DFT results

formula & space group & case & method & result \\
\hline
GaPd2La & P63/mmc & - & PBEsol & bulk modulus K 98 GPa \\
AuCuBa2O4 & C2/m & - & CAM-B3LYP & calculated Eg 5.84 eV \\
ZnY2 & I4/mcm & - & r²SCAN+rVV10+SOC & calculated Eg 0.00 eV \\
In2Sn2Te5 & Cm & - & LDA & enthalpy of formation -0.22 eV atom⁻¹ \\
RuTe2 & Pa-3 & at 3 GPa & PBEsol & aggregate compressional wave velocity VP 5.351 km s⁻¹; transverse sound velocity vt of the polycrystalline aggregate 3.082 km s⁻¹; elastic Debye temperature θD 367.1 K \\
Zn5Se4Te & I-4m2 & - & HSE06 & V/N 24.3 Å³/atom \\
Zr2TiAuN & P4/mmm & - & PBEsol & bulk modulus K 180 GPa \\
Pb3Sn3S2Se4 & C2 & +0.5% (010) biaxial strain & r2SCAN & first-shell S bond distance (max.) 3.237 Å; strain along the (010) plane normal -0.409 % \\